A zinc atom occupying a tin lattice site in rutile SnO2 (charge +2, spin 2, about C2v symmetry, nucleus: Sn with 6 O at 2.01 to 2.16 Å, 2.16 Å from the atom with the most spin, mean of 2 alike) was studied in DD-PBE0 on HSE06 geometries (remark: a lower, rearranged state exists; the isotropic part lacks core polarization), where its isotropic ¹¹⁹Sn hyperfine coupling a equals 37.2 MHz and its axial ¹¹⁹Sn hyperfine coupling b (A∥ = a + 2b) equals 1.28 MHz.